Simulation summary

Compound & System & Theory & Remark & Result \\
\hline
($\bar{1}$11) surface of monoclinic HfO$_2$, bare at first, after ligand exchange of 5.3 O per nm² at a ratio of 2 Cl per O & in-plane supercell area: 1.31 nm2 & r2SCAN+rVV10 & a rebuilt layer, which a real surface needn't reach & avg. Bader partial charge, added Cl on 2 Hf -0.65 e; ⟨d(Cl–Hf)⟩ for added Cl bonded to 2 Hf 2.562 Å \\
β-Si3N4(0001) with 6.0 F and 6.0 NH per nm², after adsorbing 0.7 HF per nm² & 1.50 nm² cell & r2SCAN+rVV10 & - & avg. Bader partial charge, added H on 1 F 0.75 e; ⟨d(H–F)⟩ for added H bonded to 1 F 0.937 Å \\
initially bare AlN(10-10), after adsorbing 8.6 Cl per nm² & 0.93 nm² cell & r2SCAN+rVV10 & a rebuilt layer, which a real surface needn't reach & avg. Bader partial charge, added Cl on 1 Al -0.81 e; ⟨d(Cl–Al)⟩ for added Cl bonded to 1 Al 2.115 Å \\